Computed values

Calculations on GaZn2LiS4 [I-42m] (pressurized to 15 GPa) with r²SCAN yield a lowest optical phonon at the zone centre (negative if imaginary) of 80.90 cm⁻¹, a mean electronic relative permittivity of 5.223, a long-wavelength refractive index (mean over directions) of 2.285 and a birefringence (extraordinary less ordinary index) of 0.015.
With PET-OMat-S (machine-learned potential), we obtain for Al4PAs3 [P3m1] a lowest optical phonon at the zone centre (negative if imaginary) of 60.19 cm⁻¹, a mean lattice thermal conductivity at 300 K of 42.89 W/(m K), a lattice thermal conductivity across the c axis at 300 K of 48.76 W/(m K), a lattice thermal conductivity along the c axis at 300 K of 31.15 W/(m K) and a mean lattice thermal conductivity at 300 K with a single isotope of each element of 42.89 W/(m K).
With PBEsol, we obtain for ScInCs2S4 [P-3m1] (with the lattice vectors of Rb2InScS4) a lowest optical phonon at the zone centre (negative if imaginary) of 54.60 cm⁻¹, a mean electronic relative permittivity of 6.239, a long-wavelength refractive index (mean over directions) of 2.498 and a birefringence (extraordinary less ordinary index) of -0.172.
Calculations on Hg4CdMg2S7 [R3m] (under biaxial strain of +1.5% in the (0001) plane) with PET-MAD-S 1.6+D3(BJ) (machine-learned potential) yield a lowest optical phonon at the zone centre (negative if imaginary) of 16.03 cm⁻¹.
With HSE06, we obtain for Pb2GeSn [R-3m] a lowest optical phonon at the zone centre (negative if imaginary) of 22.92 cm⁻¹.
With PBEsol, we obtain for AlGa4P4Sb [Imm2] (under biaxial strain of -1% in the (001) plane) a lowest optical phonon at the zone centre (negative if imaginary) of 57.09 cm⁻¹.
With PET-MAD-S 1.6 (machine-learned potential), we obtain for chalcopyrite ZnSiN2 ((110) biaxial strain, ε_∥ = +3%, ε_⊥ = 0) a lowest optical phonon at the zone centre (negative if imaginary) of 172.5 cm⁻¹.
With PBEsol, we obtain for Ag2MgBaSi [I-4m2] (with the lattice vectors of BaMgAg2Al) a lowest optical phonon at the zone centre (negative if imaginary) of 63.05 cm⁻¹.
With PBEsol, we obtain for Ag2BeSiTe4 [I-4] a lowest optical phonon at the zone centre (negative if imaginary) of 31.84 cm⁻¹.
Calculations on InGa3AlN5 [R3m] (+1.6% biaxial strain in the (0001) plane) with PBEsol yield a lowest optical phonon at the zone centre (negative if imaginary) of 68.30 cm⁻¹.
With r²SCAN+D3(BJ), we obtain for VPtTe3S [P3m1] a lowest optical phonon at the zone centre (negative if imaginary) of 33.87 cm⁻¹.
With PET-MAD-S 1.6+D3(BJ) (machine-learned potential), we obtain for SrBaS2O8 [R-3] a lowest optical phonon at the zone centre (negative if imaginary) of 76.67 cm⁻¹.
With PBEsol, we obtain for Ta2HfO7 [Pa-3] a lowest optical phonon at the zone centre (negative if imaginary) of 39.89 cm⁻¹, a mean electronic relative permittivity of 3.293, a long-wavelength refractive index (mean over directions) of 1.815 and a birefringence (extraordinary less ordinary index) of 0.000.
Calculations on Ag3LiI4 [I-42m] (under biaxial strain of +1% in the (001) plane) with r²SCAN yield a lowest optical phonon at the zone centre (negative if imaginary) of 25.15 cm⁻¹, a mean electronic relative permittivity of 4.133, a long-wavelength refractive index (mean over directions) of 2.033 and a birefringence (extraordinary less ordinary index) of -0.016.
With r²SCAN, we obtain for Ga4AsBi3 [I-42m] (with the lattice vectors of Ga4AsSb3) a lowest optical phonon at the zone centre (negative if imaginary) of 33.08 cm⁻¹.
Calculations on ScBrI2 [C2/m] with HSE06+D3 yield a lowest optical phonon at the zone centre (negative if imaginary) of 25.69 cm⁻¹.
With r²SCAN, we obtain for HfMg4Ge3O12 [P-1] a lowest optical phonon at the zone centre (negative if imaginary) of -67.96 cm⁻¹, a mean electronic relative permittivity of 3.806 and a long-wavelength refractive index (mean over directions) of 1.951.
With PET-OMat-S (machine-learned potential), we obtain for Al2CO [R-3m] a lowest optical phonon at the zone centre (negative if imaginary) of 143.9 cm⁻¹, a mean lattice thermal conductivity at 300 K of 11.37 W/(m K), a lattice thermal conductivity across the c axis at 300 K of 11.84 W/(m K), a lattice thermal conductivity along the c axis at 300 K of 10.43 W/(m K) and a mean lattice thermal conductivity at 300 K with a single isotope of each element of 11.38 W/(m K).
Calculations on Ir2WSi2 [P-3m1] with PET-MAD-S 1.6 (machine-learned potential) (remark: doubtful: it relaxed to a cell whose proportions differ from the given one's by over 8%) yield a lowest optical phonon at the zone centre (negative if imaginary) of 103.7 cm⁻¹.
With HSE06, we obtain for NiAs-type BaO [P6_3/mmc] (under uniaxial strain of +2.4% in the [1-100] direction) a lowest optical phonon at the zone centre (negative if imaginary) of 75.71 cm⁻¹.
Calculations on Y3CuSi2Al3 [P-62m] with PET-OMAD-S (machine-learned potential) yield a lowest optical phonon at the zone centre (negative if imaginary) of 125.8 cm⁻¹.
With PBEsol, we obtain for KCsH2Br4 [I422] a lowest optical phonon at the zone centre (negative if imaginary) of 24.28 cm⁻¹, a mean electronic relative permittivity of 2.903, a long-wavelength refractive index (mean over directions) of 1.704 and a birefringence (extraordinary less ordinary index) of -0.175.
Calculations on TiSn3S7Te [P3m1] with r²SCAN+D3(BJ) yield a lowest optical phonon at the zone centre (negative if imaginary) of 17.56 cm⁻¹.
Calculations on HgBr [I4/mmm] with r²SCAN+D3(BJ) yield a lowest optical phonon at the zone centre (negative if imaginary) of 35.93 cm⁻¹.